r2SCAN gives rhombohedral Li2Mo3Se4 (11-20) in R-3 a surface energy of 0.9 J m-2.
r2SCAN predicts that rhombohedral CaPd9Hg2 (01-12) in R-3m has a surface energy of 1.1 J m-2.
r²SCAN+rVV10 gives tetragonal ordered Ge0.25Si0.75C (102) in I-42m a surface energy of 3.3 J m-2.
r2SCAN predicts that monoclinic Li2CaMgAl2N4 (101) in Pc has a surface energy of 1.3 J m-2.
r²SCAN+rVV10 predicts that orthorhombic Ba2RuN4 (001) in Pnma has a surface energy of 0.7 J m-2.
r2SCAN gives the (10-10) surface of ErIr2Al3 in P6/mmm a surface energy of 1.7 J m-2.
r2SCAN gives orthorhombic LaYI2Cl4 (010) in Amm2 a surface energy of 0.3 J m-2.
r²SCAN+D4 gives trigonal SbSI (10-10) in P-3m1 a surface energy of 0.2 J m-2.
r2SCAN gives the (110) surface of Fe13Co3 in P4/mmm a surface energy of 2.6 J m-2.
r2SCAN predicts that the (111) surface of PtHg in P4/mmm has a surface energy of 0.9 J m-2.
r2SCAN gives the (10-10) surface of HoGaO3 in P63cm a surface energy of 1.2 J m-2.
r2SCAN predicts that rhombohedral La2Pd6Si (20-25) in R-3m (remark: perhaps lowered by a distortion) has a surface energy of 1.2 J m-2.
r2SCAN predicts that the (100) surface of MoAlGe in F222 has a surface energy of 2.2 J m-2.
r2SCAN gives tetragonal ZrTiGe (110) in P4/nmm a surface energy of 1.9 J m-2.
r2SCAN gives Nb2GaC MAX phase (10-11) a surface energy of 2.2 J m-2.
r2SCAN predicts that rhombohedral ThNiCu2 (11-23) in R-3m (spin polarization neglected) has a surface energy of 1.5 J m-2.
r2SCAN predicts that orthorhombic Hf6N (311) in Pmma has a surface energy of 2.1 J m-2.
r²SCAN+rVV10 gives the (01-12) surface of Ac3BiS3 in R3c a surface energy of 0.8 J m-2.
r2SCAN gives the (11-2) surface of ScTi5N4 in C2/m a surface energy of 1.7 J m-2.
r²SCAN+rVV10 predicts that orthorhombic RbAuSe (011) in Cmcm has a surface energy of 0.4 J m-2.
r2SCAN predicts that orthorhombic SrCu2Si (100) in Cmcm has a surface energy of 1.0 J m-2.
r²SCAN+rVV10 gives cubic Zr2SnN4 (310) in Fd-3m a surface energy of 1.9 J m-2.
r2SCAN gives the (10-14) surface of Cd4Nb2O9 in P-3c1 a surface energy of 0.9 J m-2.
LDA gives cubic Pd7In (111) in Fm-3m a surface energy of 1.7 J m-2.
r2SCAN predicts that the (110) surface of Ta36InSi17C18 in Cm has a surface energy of 1.9 J m-2.
r2SCAN predicts that tetragonal MgZnTiO4 (103) in P4122 has a surface energy of 1.4 J m-2.
r2SCAN predicts that monoclinic Ti2RuIr2GeSi (11-1) in Cc (remark: may be polar) has a surface energy of 2.4 J m-2.
r2SCAN predicts that orthorhombic K3LaAs2 (121) in Ibam (remark: perhaps lowered by a distortion) has a surface energy of 0.3 J m-2.
r2SCAN predicts that rhombohedral Pb3HgRu4O14 (10-14) in R-3m has a surface energy of 1.1 J m-2.
r2SCAN gives hexagonal RbCuAu4 (20-21) in P-6m2 a surface energy of 0.7 J m-2.
r2SCAN gives the (101) surface of monoclinic In8Ge7O24(CO4) in Cm (remark: may be polar) a surface energy of 0.9 J m-2.
r²SCAN+rVV10 gives cubic TaW3 (110) in Fm-3m a surface energy of 3.8 J m-2.